Simulation summary

formula, space group, case, method, remark, result, experiment
hexagonal TaMoSe4, P-6m2, -, LDA, -, density of states within about 0.2 eV of the Fermi level 0.440 states/eV per atom, -
Ga2AlAs3, P3m1, -1.5% biaxial strain in the (0001) plane, GW (G0W0@PBE), -, computed smallest direct gap 1.625 eV, -
Gd10Os3Ru3Zn4, R3, -, PBE+U, -, volume 22.8 Å³ per atom, -
trigonal YGaAl2N4, P3m1, at the lattice parameters of InGaAl2N4, GGA-PBE, -, mean electron effective mass 0.27 electron masses, -
monoclinic GaAlO3, Cm, uniaxially strained by +4.5% along [100], SevenNet-l3i5 (machine-learned potential), -, "energy relative to the unstrained cell 9.932 meV/atom; uniaxial stress, positive in tension 6.837 GPa", -
Zr2CSn MAX phase, P63/mmc, "under uniaxial strain of +1.6% in the [11-20] direction, other dimensions fixed", rev-vdW-DF2, -, density of states within about 0.2 eV of the Fermi level 0.395 states/eV per atom, -
hexagonal ordered InGa0.5Al0.5S3, P-6m2, under 1 GPa, GGA-PBEsol, doubtful, hole mass (harmonic mean over directions) 0.792 m_e, -
Zr2MoRu3Si3, Amm2, -, GGA-PBEsol, -, density 8.212 g/cm³; mean distance to the nearest neighbour 2.518 Å; lattice constant a 3.701 Å; lattice constant b 10.94 Å; lattice constant c 6.648 Å; mean distance from the Mo site to its 11 nearest neighbours 2.814 Å, -
tetragonal BaAl2ZrO6, P4/mmm, -, r²SCAN, -, hole mass (harmonic mean over directions) 1.993 m_e, -
alpha-gallium(III) oxide, -, -, GW (G0W0@PBE), -, computed band gap 4.66 eV, "band gap 5.1 eV (α, corundum)"
orthorhombic ordered Zr0.25Ti0.75N, Cmmm, -, r²SCAN, -, longest distance from Ti to its first shell of neighbours 2.171 Å, -
tetragonal ordered CaTi0.5Zr0.5O3, P4/mmm, under 4 GPa, r²SCAN, -, volume 12.4 Å³ per atom, -
Co2PtNi, P4/mmm, -, LDA, -, density of states within about 0.2 eV of the Fermi level 1.077 states/eV per atom; mean Fermi velocity 3.311 10⁵ m/s; spin polarisation near the Fermi level -63.70 %; largest spin moment on one atom 1.802 μB, -
Pd4GeSi3, R3, -, GGA-PBE, -, density of states within about 0.2 eV of the Fermi level 0.306 states/eV per atom, -
trigonal BaSr2Zr3O9, P-3m1, -, LDA, -, computed smallest direct gap 3.408 eV, -
rhombohedral Sc2BiFeO6, R3, -, MACE-MPA-0 (machine-learned potential), -, volume 12.7 Å³ per atom, -